The band of the Mg-O stretch of OH2 bonded to Mg (one mode per cell) at the reacting site before the step Mg-O-H* + Hf(NMe2)4 → Mg-O-Hf(NMe2)3* + HNMe2 (earlier: MgCp2 binds at O-H and loses Cp as CpH, then H2O replaces the grafted group's Cp with OH, releasing CpH) on α-cristobalite SiO2(101) with 4.9 single silanols per nm² (1.6 nm² cell) was studied in PBEsol (remark: not checked against measurements; other bonds also changed, which the equation doesn't show; less sure, as it couples to atoms that were held; rough, from few k-points), where its in-plane IR intensity per cell (x + y) equals 2.4 km/mol.